DFT results

* a-SiO2 with a free-OH surface coverage of 1.4 groups/nm², etch step (*O)SiF3 + HF(g) + NH3(g) → *OH + NH3(g) + SiF4(g) (HF breaking the last Si-O back bond, with NH3 as the proton's relay; once the site has reacted with 2 HF), initial coordination shell of the reacting Si: 3 F at 1.56, 1.57 and 1.58 Å plus 1 O at 1.59 Å, scissile bond 1.59 Å, supercell area 1.45 nm²: r2SCAN+rVV10 (remark: one patch of a glass that a learned potential made; one site of one small amorphous model; the saddle covers only a later part of the step; the surface is metastable, as it has a lower form) zero-point correction to the activation barrier (from the start of the path) -0.09 eV, zero-point correction to the transition-state energy (relative to the separated reactants) 0.17 eV